Calculated properties

LaIrPdP₂ [P4/nmm, No. 129] / r2SCAN / CIELAB lightness 67 / colour parameter a* 3 / yellowness (b*) 1 / CIELAB chroma C* 3